Computed values

- LaBiO₃ in R3c: r2SCAN meta-GGA largest longitudinal piezoelectric stress coefficient 2.54 C/m², largest longitudinal piezoelectric strain coefficient 84.4 pC/N, largest longitudinal piezoelectric voltage coefficient 186.2 mV m/N, largest piezoelectric shear coefficient 157.1 pC/N, hydrostatic piezoelectric coefficient 21.7 pC/N, largest coupling of a longitudinal thickness vibration 31.2 %
- Mg₂TeSe in R3m: r²SCAN+rVV10 largest longitudinal piezoelectric stress coefficient 0.25 C/m², largest longitudinal piezoelectric strain coefficient 5.2 pC/N, largest longitudinal piezoelectric voltage coefficient 81.5 mV m/N, largest piezoelectric shear coefficient 8.5 pC/N, hydrostatic piezoelectric coefficient 0.5 pC/N, largest coupling of a longitudinal thickness vibration 1.3 %